According to DFT (r2SCAN), Sr2C12HF (P-6m2) has a shear modulus μ of 88 GPa and a modulus of elasticity of 219 GPa.
According to DFT (r2SCAN), B4CaMg (P6/mmm, no. 191) has a formation energy per atom of -0.18 eV atom⁻¹.
According to full matrix elements in PBEsol, on HSE06's bands, AgI (F-43m) (carriers: holes) has a hole mobility calculated with full matrix elements of 43 cm2/V·s.
According to a model fitted to full electron-phonon transport (PBEsol, on bands fitted to HSE06's, with spin-orbit coupling), wurtzite BN (carriers: holes) has a maximum p-type power factor (direction-averaged, from a model fitted to full matrix elements) of 130 μW/(cm K²).
According to Boltzmann equation in PET-MAD, on a structure that the potential relaxed and DFT didn't, PtS (P42/mmc, no. 131) (temperature: 300) has a κ_C/(κ_P + κ_C) at 300 K (phonon BTE, ML potential) of 0.00 %, a four-phonon scattering fraction for heat-carrying phonons at 300 K (BTE, MLIP) of 11.0 %, a phonon mean-free-path at a normalised accumulated thermal conductivity of 0.5 at 300 K (Peierls–Boltzmann equation, ML interatomic potential) of 155.7 nm, a κ_lat (a axis, 300 K, MLIP-BTE) of 62.73 W/(m·K), a lattice thermal conductivity along the b axis at 300 K from the Boltzmann transport equation with a machine-learning potential of 62.73 W/(m·K) and a c-axis lattice thermal conductivity at 300 K from the Boltzmann transport equation with a machine-learned potential of 54.39 W/(m·K).
According to G₀W₀@r2SCAN, B4GeO7 (Pmn21, no. 31) (start: r²SCAN, carriers: holes) has a G0W0 hole effective mass along the lightest direction of 1.90 m₀, a one-shot GW effective mass of holes in the heaviest direction of 2.64 m₀, an assured hole DOS mass m_dh from single-shot GW of 2.31 m₀, a p-type Fermi surface complexity factor N_v*K* from G0W0 of 1.1 and an assured Fermi surface complexity factor for holes from G0W0 of 1.1.
At the DFT (r2SCAN) level, Fe2Ga3N5 (Imm2, no. 44) shows a total magnetic moment per atom of 0.00 μB per atom.
At the r2SCAN+D4 level, C2ScY2 (P-3m1, no. 164) shows a volumetric mass density of 4.25 g/cm³, an energy relative to the most stable decomposition products of 69 meV/atom and a DOS(E_F) of 0.30 per eV per atom.
At the r2SCAN with spin-orbit coupling, by independent particles and with the shift to HSE06's gap level, Cd9Cs8Te15 (Cm, no. 8) (gap: HSE06, wavelength: 589, thickness: 500) shows a polarization-dependent absorption edge shift including spin-orbit effects of 1.07 eV, a maximum theoretical photovoltaic efficiency of a 500 nm thick absorber layer including spin-orbit coupling of 22.9 % and a high-frequency dielectric constant in the independent-particle approximation with spin-orbit coupling of 6.01.
At the DFT (r2SCAN) level, LiPrO2 (P21/c) shows a shear modulus μ of 61 GPa and a modulus of elasticity of 155 GPa.
According to TASK, Al2O5Ti (C2/c, no. 15) has a calculated band gap of 3.33 eV.
At the derived from Boltzmann transport at a constant relaxation time (r2SCAN's bands fitted to HSE06's, with spin-orbit coupling), and from Boltzmann transport with scattering in proportion to the density of states (r2SCAN's bands fitted to HSE06's, with spin-orbit coupling) level, ordered Sn0.75Ge0.25 (P-4m2, no. 115) shows a S (undoped, T = 300 K, consensus of the CRTA and DOS scattering models) of -10 uV/K.
At the DFT (r2SCAN) level, H2NSc2 (P-3m1, no. 164) shows an average volume per atom of 9.8 A^3/atom.
According to DFT (r2SCAN), ZnGa2GeN4 (P-42m) has a Debye velocity v_D of 4.61 km/s, a longitudinal sound velocity along the fastest direction of 8.07 km/s, a min. single-crystal sound speed (all directions) of 3.21 km/s, an acoustic impedance Z (polycrystal) of 45.5 MRayl and a κ_min (Cahill, 300 K) of 1.36 W/(m·K).
According to hybrid DFT (HSE06), Ca2Ge2N6Sr3 (C2/c, no. 15) has a calculated minimum direct band gap of 2.94 eV, a volumetric mass density of 4.46 g/cm³ and an energy relative to the most stable decomposition products of -22 meV/atom.
At the optB88-vdW level, BaBiK (Pnma, no. 62) shows an average volume per atom of 42.1 A^3/atom.
At the DFT (r2SCAN) level, Cl4NaSr (I41/amd, no. 141) shows a plasma frequency along the a axis of 0.07 eV, an unscreened plasma frequency along b of 0.07 eV and a c-axis plasma energy ħω_p of 3.21 eV.
At the Meep, on r2SCAN+rVV10 level, HfSbTa2 (P42/mmc, no. 131) shows a dense L/S contrast of the mask of 94.7 % and a two-pitch best-focus delta of the mask of 6.0 nm.
According to DFT (r2SCAN), the (112) surface of Ta2Nb6O (I4/mmm) has a WF of 3.83 eV.
At the r2SCAN+rVV10 level, Sb2Se (P-3m1) shows a shear modulus μ of 22 GPa and a modulus of elasticity of 55 GPa.
At the r2SCAN+rVV10 level, As6Cs3P (P41, no. 76) shows a formation energy per atom of -0.49 eV atom⁻¹.
According to hybrid DFT (HSE06), chalcopyrite As2SiZn has a calculated band gap of 1.75 eV. As measured, As2SiZn (I-42d) has a band gap of 1.7 eV (chalcopyrite, 298 K).
According to DFT (r2SCAN), N3OSc4 (Pm-3m, no. 221) has a reflectance difference between polarizations at 555 nm of 0 points.
At the r2SCANh, of the electrons alone, at long wavelengths level, BaPbTi2O6 (P63mc) shows an optical index n of 2.333 and a birefringence of 0.110.
According to DFT (r2SCAN), the MoN2Zr(102) surface (Pnma, no. 62) has an E_surf of 2.15 J m⁻².
At the Boltzmann equation in r2SCAN+U level, Mg4O5V (R-3m, no. 166) (temperature: 300) (remark: without scattering by spins) shows a r2SCAN+U direction-averaged lattice thermal conductivity κ_L at 300 K of 26.5 W/(m·K), a minimum over directions of the lattice thermal conductivity κ_l at 300 K from Boltzmann transport using r2SCAN with a Hubbard U correction of 17.61 W/(m·K) and a ratio of maximum to minimum directional lattice thermal conductivity at 300 K from the Boltzmann transport equation with r2SCAN+U of 1.75.
At the DFT (r2SCAN) level, Ga2P4SnZn (I-4, no. 82) (temperature: 300) shows a c-axis κ_lat at 300 K from first-principles Boltzmann transport (r²SCAN) of 46.76 W/(m·K).
According to HSE06+D3, F2Xe (P63/mmc, no. 194) has a calculated minimum direct band gap of 5.14 eV, a volumetric mass density of 3.57 g/cm³ and an energy relative to the most stable decomposition products of 29 meV/atom. Experimentally, F2Xe (solid, I4/mmm) has a density of 4.3 g/cm³ (tetragonal).
At the DFT (r2SCAN) level, SbSe3Y (Pnma, no. 62) shows a volumetric mass density of 5.59 g/cm³, an energy relative to the most stable decomposition products of 42 meV/atom and an atomization energy per atom of 4.05 eV atom⁻¹.
At the DFT (r2SCAN) level, Mg2Pt3O8 (R3m) shows an aa component of the lattice thermal conductivity tensor at 300 K (BTE with r2SCAN force constants) of 39.11 W/(m·K), a κ_L along b at 300 K (r2SCAN, phonon BTE) of 39.11 W/(m·K), a c-axis κ_lat at 300 K from first-principles Boltzmann transport (r²SCAN) of 21.90 W/(m·K), a thermal-conductivity-weighted median phonon mean free path at 300 K from r2SCAN BTE calculations of 202.2 nm, a κ_L (avg., isotopically pure, 300 K, r2SCAN-BTE) of 33.83 W/(m·K) and a 4ph scattering rate Γ_4ph normalised by the total rate for heat-carrying modes at 300 K (BTE with r2SCAN force constants) of 4.2 %.
According to r2SCAN+rVV10, Ba2MgO6Ta (Fm-3m, no. 225) has a spin polarization P of the electric current (P < 0 for minority spin) of -100 %, a v_F (rms) of 1.92 10⁵ m/s, a lowest plasma frequency ω_p along any direction of 1.84 eV, a product of bulk resistivity and electron mean free path of 28.7 10⁻¹⁶ Ω m², a ρλ figure of merit along the optimum axis of 28.7 10⁻¹⁶ Ω m² and a ρ_0λ along the worst transport axis of 28.7 10⁻¹⁶ Ω m².
According to AMSET (on r2SCAN's bands), AlAs2AuLi2 (I-42d, no. 122) (wavelength: 780, thickness: 2500, diameter: 30, bias: 5, gap: HSE06, bands: semilocal) has an electron mobility in the photodiode of 1004.5 cm2/V·s and a hole drift mobility in the photodiode of 123.8 cm2/V·s.